First-principles data

orthorhombic In₄PdLa (Cmcm), (100)-oriented surface | RPBE | surface energy γ 0.62 J m-2
Sr2CuGe2O7 (P-421m) | DFT-r2SCAN | magnetization M 0.00 μ_B/atom
trigonal La₄Te₂I₃ (P-3m1) | r²SCAN+rVV10 | density 6.00 g/cm3 | formation energy ΔE_cp relative to the most competing phases 33 meV/atom | energy of cohesion 4.55 eV per atom | density of states at the Fermi energy 0.64 per eV per atom
orthorhombic Al₆Cu₆Er (Immm) | r²SCAN, Reuss's bound at 300 K | bulk modulus (Reuss bound) at 300 K calculated with r²SCAN 119.0 GPa
monoclinic VLa₁₂Sb₃O₂₈ (C2/m), spin polarization neglected | r²SCANh | E_form -3.23 eV per atom
trigonal K₁₆Na₁₆GeO₄₈Te₁₅ (P3) | DFT-r2SCAN | magnetization M 0.00 μ_B/atom
orthorhombic Re₂O₁₃S₂ (Pba2) | TASK | calculated E_g,dir^TASK − E_g,fund^TASK 0.01 eV
Sr12Al14O33 (I-4), Rb on Sr's site | the study of a defect (r²SCAN, against HSE06's band edges, with one trapped carrier's self-interaction removed) | defect formation energy at mid-gap under the most favorable growth conditions -0.31 eV
tetragonal In₂CdGeN₄ (I-42m) | HSE06+D3 | calculated E_gap 1.30 eV
HfTi2N (P63/mmc) | DFT-r2SCAN | density 8.13 g/cm3 | formation energy ΔE_cp relative to the most competing phases 115 meV/atom | energy of cohesion 6.13 eV per atom | density of states at the Fermi energy 0.97 per eV per atom
monoclinic Au₂HgSiTeS₃ (Cm) | r²SCAN+rVV10 | calculated E_g^dir 0.31 eV
tetragonal Zn₂SiS₄ (I-42m) | G0W0@r²SCAN | calculated E_g,dir − E_g (G0W0, no excitonic effects) 0.25 eV
orthorhombic InScN₂ (Pmc2₁) | DFT-HSE06 | calculated E_gap 2.81 eV
Sc2Fe3Al (P63/mmc), (0001) surface | DFT-r2SCAN (remark: on (0001), with the saddle 0.67 eV below the gas) | ΔE‡_diss from H₂O(g) (r²SCAN) 0.00 eV
monoclinic Al₁₈In₁₇VP₃₆ (Pm) | DFT-PBEsol | incompressibility 77 GPa
orthorhombic Ca₃Se₂S (Immm) | DFT-r2SCAN | incompressibility 55 GPa
triclinic RuCd₃Hg₈Te₁₂ (P1) | r²SCANh | calculated E_gap 0.00 eV
orthorhombic RuSc₃C₄ (Immm) | DFT-r2SCAN | elongation of the equilibrium crystal shape 1.07 | particle flatness (Wulff model) 1.2 | average surface energy of the equilibrium crystal shape 1.778 J m-2 | nanoparticle formation energy (size 5 nm) -0.416 eV per atom | sphericity of the equilibrium crystal shape 0.89
Ruddlesden–Popper Sn₂Ba₃O₇ | DD-RSH-CAM with spin-orbit coupling | calculated excess of the smallest direct bandgap over the fundamental bandgap at the DD-RSH-CAM level 0.23 eV
orthorhombic PdCuPbSe₃ (P2₁2₁2₁) | DFT-r2SCAN | density 7.34 g/cm3 | formation energy ΔE_cp relative to the most competing phases 52 meV/atom | energy of cohesion 3.44 eV per atom | density of states at the Fermi energy 0.82 per eV per atom
AlTa2O6 (P42/mnm) | r²SCAN+rVV10 | E_form -3.12 eV per atom
cubic aluminium nitride (F-43m), (110)-oriented surface | HSE06, as a correction to r²SCAN+rVV10 | ionisation energy calculated with HSE06 6.88 eV | depth of the HSE06 conduction band edge below the vacuum level at the most stable surface 2.32 eV; vs measured: AlN (P63mc): ionisation energy 9.5 eV (air-exposed epitaxial film, unchanged after sputter and anneal, synchrotron ARUPS), electron affinity 1.9 eV
trigonal Zn₂BaAs₂ (P-3m1), (10-11)-oriented surface | DFT-r2SCAN | IP 3.57 eV
trigonal Al₂CdSb₂Te (P3m1) | DD-r²SCANH with spin-orbit coupling | calculated E_gap 1.93 eV